{"compound": "product complex of the gas-phase silylation Pt(acac)2 + Si2H6 → Pt(SiH3)(acac) + SiH3OC(CH3)(CHC(CH3)(O))", "system": "singlet; acac: acetylacetonate", "method": "ωB97M-V//ωB97X-D3(BJ)", "remark": "not checked against measurements", "relative enthalpy ΔH at 298 K (isolated reactants taken as zero) [kJ mol⁻¹]": -119.7}
{"compound": "reactant complex of the gas-phase abstraction Mo(PhEt)2 + H → Mo(cyclo[C(CHCH3)CHCHCHCHCH])(PhEt) + H2", "system": "doublet; PhEt: ethylbenzene", "method": "PW6B95-D3(BJ)//ωB97X-D3(BJ)", "remark": "not checked against measurements", "relative enthalpy ΔH at 298 K (isolated reactants taken as zero) [kJ mol⁻¹]": -2.1}
{"compound": "WO2(CH3)Cl···Al(CH3)2Cl product complex formed by gas-phase ligand exchange between WO2Cl2 and Al(CH3)3", "system": "singlet", "method": "ωB97M-V//ωB97X-D3(BJ)", "remark": "not checked against measurements", "relative enthalpy ΔH at 298 K (isolated reactants taken as zero) [kJ mol⁻¹]": -163.9}
{"compound": "an intermediate of the gas-phase ligand exchange RhCl(PF3)2 + Al(CH3)3 → Rh(CH3)(PF3)2 + Al(CH3)2Cl", "system": "singlet, with both the old and the new bonds", "method": "ωB97M-V//ωB97X-D3(BJ)", "remark": "not checked against measurements", "relative enthalpy ΔH at 298 K (isolated reactants taken as zero) [kJ mol⁻¹]": -167.2}
{"compound": "the reactant complex of the gas-phase oxidative addition Co(CO)2(NO) + CH3CH2I → Co(C2H5)I(CO)2(NO)", "system": "singlet", "method": "r²SCAN-D4//ωB97X-D3(BJ)", "remark": "not checked against measurements; spin-contaminated", "relative enthalpy ΔH at 298 K (isolated reactants taken as zero) [kJ mol⁻¹]": -82.4}
{"compound": "reactant-side complex (gas-phase ligand exchange, WF6 + AlI3 → WF5I + AlFI2)", "system": "singlet", "method": "ωB97M-V//ωB97X-D3(BJ)", "remark": "not checked against measurements", "relative enthalpy ΔH at 298 K (isolated reactants taken as zero) [kJ mol⁻¹]": -28.6}
{"compound": "reactant-side complex (gas-phase ligand exchange, RuOF4 + AlCl3 → RuOClF3 + AlCl2F)", "system": "singlet", "method": "PW6B95-D3(BJ)//ωB97X-D3(BJ)", "remark": "not checked against measurements", "relative enthalpy ΔH at 298 K (isolated reactants taken as zero) [kJ mol⁻¹]": -74.6}
{"compound": "the reactant complex of the gas-phase reaction MoH2Cp2 + Si(OH)(OSiH3)3 → MoHCp2(OH) + SiH(OSiH3)3", "system": "singlet; second reactant: a molecular model of a lone silanol; surface modeled: silica", "method": "PW6B95-D3(BJ)//ωB97X-D3(BJ)", "remark": "not checked against measurements", "relative enthalpy ΔH at 298 K (isolated reactants taken as zero) [kJ mol⁻¹]": -51.4}